At the HSE level, a C–Si defect pair (CO–SiZr) in monoclinic ZrO$_2$ (charge +3, spin 1/2, on the O site with 3 Zr at a mean 2.09 Å, about C1 symmetry, nucleus: O with 1 C at 1.37 Å and 2 Zr at 2.14 to 2.21 Å, 1.37 Å from the atom with the most spin) shows a local p-channel spin population (PAW-sphere projection) of 0.046 electrons.